{"compound": "[MoOF5(OH)]³⁻ dissolved in water", "system": "pentagonal bipyramidal, doublet", "method": "B3LYP-D4/C-PCM with no outer waters", "harmonic wavenumber of the highest-frequency mode [cm^-1]": 3737}
{"compound": "aqueous species Ga(C2H3N3)(OH)(H2O)4²⁺", "system": "octahedral, singlet, ligand bound by 1 ring N, protonated at ring N; ligand, in any protonation state: 1,2,4-triazole", "method": "B3LYP-D4/C-PCM with no outer waters", "harmonic wavenumber of the highest-frequency mode [cm^-1]": 3817}
{"compound": "aqueous [Ti(C4H3O6)(OH)2(H2O)]⁻", "system": "distorted octahedral, singlet, ligand bound by 1 alcohol O and 2 carboxyl O, protonated at alcohol O; ligand, in any protonation state: L-tartrate", "method": "B3LYP-D4/C-PCM with no outer waters", "harmonic wavenumber of the highest-frequency mode [cm^-1]": 3816}
{"compound": "[Cd(HPO4)(H2O)5] dissolved in water", "system": "distorted octahedral, singlet, ligand bound by 1 phosphoryl O, protonated at phosphoryl O; ligand, in any protonation state: phosphate", "method": "B3LYP-D4/C-PCM with no outer waters", "harmonic wavenumber of the highest-frequency mode [cm^-1]": 3824}
{"compound": "aqueous [Ta(CHO2)(OH)4(H2O)]", "system": "distorted octahedral, singlet, ligand bound by 1 carboxyl O; ligand, in any protonation state: formate", "method": "B3LYP-D4/C-PCM with no outer waters", "harmonic wavenumber of the highest-frequency mode [cm^-1]": 3830}
{"compound": "aqueous species Sn(NH3)3(H2O)2²⁺", "system": "roughly square pyramidal, singlet", "method": "B3LYP-D4/C-PCM with no outer waters", "harmonic wavenumber of the highest-frequency mode [cm^-1]": 3839}
{"compound": "aqueous C2H4NO2⁻", "system": "singlet; ligand, in any protonation state: glycinate", "method": "B3LYP-D4/C-PCM with no outer waters", "harmonic wavenumber of the highest-frequency mode [cm^-1]": 3570}
{"compound": "FeF(OH)(H2O)4⁺ (aq)", "system": "oct., spin mult. 6", "method": "B3LYP-D4/C-PCM with no outer waters", "harmonic wavenumber of the highest-frequency mode [cm^-1]": 3824}